First-principles data

The reaction H2O(g) → O(surface) + H2(g) on Ge(100)-(2×1) with singly Cl-capped dimer atoms and 0.8 O/nm² adsorbed (surface unit cell of 1.28 nm²) was studied in HSE06//r²SCAN+rVV10 (remark: r2SCAN+rVV10 missed its lab check on metals; a rebuilt layer, which a real surface needn't reach), where its mean energy of reaction for building up this coverage from zero equals 0.29 eV.